First-principles data

r²SCAN run on Hf₄MnRh₃ [P4/mmm], (110) face, d_slab = 6.8 Å (remark: doubtful) finished: surface energy = 1.75 J/m²
r2SCAN+D3(BJ) run on In₆Ga₂TeSe₇, Cd at the In position (site 3 of 6) in a sheet, 1 out of 12 finished: net spin moment of the cell = 1 μB, largest spin moment on one atom = 0.114 μB
r2SCAN+SOC run on BaAgZn₂ [R3m], (11-20) face, d_slab = 11.2 Å finished: density of states within about 0.2 eV of the Fermi level = 0.658 states/eV per atom
r²SCAN run on Ta₂Pd₁₈In₃Ga [I4/mmm] finished: volume = 15.5 Å³ per atom
DFT-LDA run on Na2ScTlCl6 [R3], neutral Sc-on-Tl antisite, 40-atom cell, from the pure elements finished: formation energy = -0.23 eV
HSE run on MnCo₅Ga₂ [I4/mmm], (100) face, d_slab = 8.0 Å finished: net magnetic moment = 1.52 μB per atom
r²SCAN run on Y2Pt4InGa [P-3m1] finished: lattice constant a = 4.446 Å, lattice constant c = 9.096 Å, density = 12.19 g/cm³, mean distance to the nearest neighbour = 2.755 Å, shortest distance between two atoms = 2.671 Å
SevenNet-l3i5 (machine-learned potential) run on Cs₃RbBr₄F₄ [Amm2] finished: shear modulus (Hill average) = 5.74 GPa, Young's modulus (Hill average) = 15.08 GPa, highest zone-centre vibration of the computed cell = 298.3 cm⁻¹, energy of mixing from RbBrF and CsBrF in the I4/mmm structure = 3.540 meV/atom, Poisson's ratio (Hill average) = 0.315, longitudinal speed of sound in a polycrystal = 2.359 km/s